First-principles data

W replacing Ti at the Ru(0001)/C54 TiSi2(001) coincidence interface, solute areal density 1/(0.79 nm²), lattice-matched with 1:3 surface cells at a relative rotation of 29.9°, Ru lattice strained 2% and 1.4%, lattice parameters ordered a < b < c
functional: DFT (r2SCAN)
remark: not checked against measurements; an idealized interface, with no sites tried inside the Ru
segregation energy at the most stable site, relative to a substitutional site in bulk TiSi2 (negative = favorable segregation): 0.10 eV

W in place of Ti at the coincidence-lattice heterointerface of C54 TiSi2(001) and Ta-terminated WC-type TaN(0001), substituting on the most compressed Ti site, one solute atom per 1.38 nm², matched at 7:19 surface cells, rotated by 4.2°, TaN strained by -1.2% and -1.8%, with a the shortest axis and c the longest
functional: DFT (r2SCAN)
remark: not checked against measurements; an idealized interface, with no sites tried inside the TaN; the host has moments that may be an artifact
E_seg relative to a substitutional site in bulk TiSi2 (negative if bound): -0.04 eV